Simulation summary

monoclinic AlZnMg₃ (C2/m, no. 12) was studied in HSE06 hybrid DFT, where its theoretical energy band gap equals 0.00 eV.